Computed values

NbC (Fm-3m, #225), added Sb atom, having taken the site of one C, which it pushed off by r2SCAN meta-GGA → Bader charge on Sb -0.69 e, local magnetic moment on Sb 0 Bohr magnetons, relaxation volume ΔV_rel 30.9 Å3, shortest Sb-Nb interatomic distance 2.53 Å, shortest Sb-C interatomic distance 3.05 Å
RuTi (Pm-3m, #221), vacancy-mediated Sb diffusion, on Ru's site, paired with a vacancy of Ru by r2SCAN meta-GGA (remark: a structure wasn't relaxed in its final electronic state) → Q_Bader(Sb), lowest-energy state -1.14 e, magnetic moment of Sb in the lowest-energy state 0 Bohr magnetons, defect-induced volume change upon relaxation, lowest-energy state 4.7 Å3, d_min(Sb-Ti) in the lowest-energy configuration 2.75 Å, d_min(Sb-Ru) in the lowest-energy configuration 3.06 Å
sp²-bonded a-BN with one extra Sb atom, charge 0, mean over cells' lowest sites by r2SCAN meta-GGA (remark: the glass is a bond-switching model; the guest binds to a flaw of the glass in some cells) → Bader charge of Sb 0.65 e, total spin moment of the cell 1 Bohr magnetons
TiAl3 (I4/mmm), Sb migration by the vacancy mechanism, on Al's site, paired with a vacancy of Al by r2SCAN meta-GGA → Q_Bader(Sb), lowest-energy state -1.68 e, magnetic moment of Sb in the lowest-energy state 0 Bohr magnetons, defect-induced volume change upon relaxation, lowest-energy state 3.7 Å3, d_min(Sb-Al) in the lowest-energy configuration 2.77 Å, d_min(Sb-Ti) in the lowest-energy configuration 2.84 Å
Sb interstitial in a-Si3N4, charge -1, mean over cells' lowest sites by r2SCAN meta-GGA (remark: a learned potential made the glass; the guest binds to a flaw of the glass in some cells) → Bader charge of Sb 0.61 e